We ran HSE06 on a (001) film of CaRhSn2 (about 15 Å thick) and found that its work function φ is 4.07 eV. When Sc$_{2}$Au$_{4}$ZnGa (11-20) (R-3m, No. 166) (thickness t = 11.5 Å) is calculated with r2SCAN, the work function φ is 4.25 eV. We ran vdW-DF-C09 on CaTl$_{3}$ (311) (Pm-3m, No. 221) (thickness t = 8.6 Å) and found that its work function φ is 3.06 eV. We ran r2SCAN on the (110) surface of ScAuAg (I4mm) (5.0 Å film) and found that its work function φ is 3.89 eV. When a (10-10) film of IrPt2 (about 12 Å thick ({211} on the underlying cubic axes), with Ag for the outermost Pt) is calculated with PBEsol, the work function φ is 4.87 eV. We ran r²SCAN+SOC on Ti$_{2}$WSi$_{2}$ (100) (P4/mbm, No. 127) (thickness t = 9.7 Å) and found that its work function φ is 4.31 eV. When PtPd$_{4}$ (110) (I4/m, No. 87) (thickness t = 13.0 Å) is calculated with PBEsol, the work function φ is 4.91 eV. When Pt$_{5}$NiCu$_{4}$ (110) (P4/mmm, No. 123) (thickness t = 3.8 Å) is calculated with PBEsol, the work function φ is 5.45 eV. When Y$_{4}$AgZn (101) (P4/mmm, No. 123) (thickness t = 10.2 Å) is calculated with r²SCAN+rVV10, the work function φ is 3.02 eV. When HfTi$_{2}$AlN (110) (Cmcm, No. 63) (thickness t = 11.9 Å) is calculated with PBEsol, the work function φ is 3.45 eV. We ran LDA on the (110) surface of AuGa (Pnma) (6.2 Å film) and found that its work function φ is 4.66 eV. When a (110) slab of Cr$_{3}$Pd$_{2}$ (roughly 8 angstroms thick) is calculated with r2SCAN, the work function φ is 4.84 eV. We ran HSE06 on a (001) slab of CoPt (thickness ~7 Å, Ni replacing the outermost Pt atoms) (remark: doubtful) and found that its work function φ is 3.65 eV. When Sc$_{5}$RhAg$_{4}$ (101) (P4/mmm, No. 123) (thickness t = 13.0 Å) is calculated with PBEsol, the work function φ is 3.49 eV. When an iodine-for-sulfur substitution ($\mathrm{I_{S}}$) (site 4 of 6) in a sheet of Sb$_{3}$AsS$_{6}$ (1/18 substitution) is calculated with TASK, the work function φ is 4.19 eV. We ran HSE12s on La$_{5}$RuSn$_{2}$ (010) (Pbam, No. 55) (thickness t = 12.5 Å) and found that its work function φ is 2.89 eV. We ran r²SCAN+D3(BJ) on a free-standing 2D crystal of Hf$_{3}$Se$_{2}$ (I4/mmm, No. 139) (thickness of 3 layers) (remark: doubtful) and found that its work function φ is 3.91 eV. When a (110) slab of CuGeP$_{2}$ (slab thickness of about 8 Å, surface indexed in the ordered cell) is calculated with r2SCAN, the work function φ is 5.13 eV. We ran HISS on the (100) surface of TaPd3 (Pmmn) (4.5 Å film) and found that its work function φ is 5.13 eV. We ran r²SCAN+SOC on V$_{7}$W$_{2}$Mo$_{2}$ (100) (C2/m, No. 12) (thickness t = 16.2 Å) and found that its work function φ is 3.45 eV. We ran HSE06 on GdGa$_{2}$ (11-20) (P6/mmm, No. 191) (thickness t = 8.4 Å) and found that its work function φ is 4.30 eV. We ran rVV10 on a free-standing 2D crystal of Ti$_{2}$CF$_{2}$ MXene (thickness of 3 layers) and found that its work function φ is 4.90 eV. When an arsenic-for-sulfur substitution ($\mathrm{As_{S}}$) (4-fold site) in a sheet of HRhS$_{2}$ (1/16 substitution) is calculated with LAK (remark: doubtful), the work function φ is 5.66 eV. We ran LDA on the (100) surface of LiO3 (Imm2) (6.8 Å film) and found that its work function φ is 5.30 eV.